Calculated properties

Within DD-RSH-CAM, Mg_{Mo} in 3R-molybdenum disulphide is found to have a nearest-neighbour Mg–S distance, charge state -3 of 2.47 Å and a displacement of Mg from the lattice site in charge state -3 of 0.01 Å.

Within rev-vdW-DF2, an ordered monolayer of the phosphonic acid C12H27O3P (R-PO(OH)2 → RPO3H* + H*, R = dodecyl, H* on a surface anion) on bare rutile TiO2(110) (5.23 molecules/nm², 2 per cell) (remark: this kind of calculation missed its lab check; sensitive to the slab's thickness; such tilts were far too large; not every molecule is bonded to the surface; protons moved, so the layer isn't quite the equation's product) is found to have an average angle between the molecular tails and the surface normal of 24.5 deg.